Simulation summary

r²SCAN run on Al₂TeSe₄ (space group I4/m, no. 87) finished: formation enthalpy = -0.73 eV atom⁻¹
LDA run on ScZr₂MgN (space group P4/mmm, no. 123) finished: formation enthalpy = -0.97 eV atom⁻¹
MACE-MPA-0 (machine-learned potential) run on CdInAlSe₃Te (space group P1, no. 1) finished: formation enthalpy = -0.64 eV atom⁻¹
GGA-PBEsol run on FeCo₂Mg₄ (space group I4/mmm, no. 139) finished: formation enthalpy = 0.38 eV atom⁻¹